[HSE06 hybrid DFT] β-SiC, La incorporated on the C sublattice (La_C), charge +3, La relaxed off the site (remark: from a small supercell, whose images affect the defect strongly): on-site spring constant k_min of lanthanum in the most compliant direction = 9.1 eV/Å², on-site force constant of La along the intermediate principal axis = 22.6 eV/Å², on-site force constant of La along the stiffest direction = 31.5 eV/Å²
[DFT (PBEsol)] beta-Ga2O3 (space group No. 12), La incorporated on the Ga sublattice (La_Ga), octahedral Ga site, neutral: on-site spring constant k_min of lanthanum in the most compliant direction = 13.4 eV/Å², on-site force constant of La along the intermediate principal axis = 17.5 eV/Å², on-site force constant of La along the stiffest direction = 22.3 eV/Å²
[DFT (PBEsol)] cubic BN, La incorporated on the B sublattice (La_B), neutral (remark: from a small supercell, whose images affect the defect strongly): onsite force constant Φii of the lanthanum atom along any direction = 37.3 eV/Å²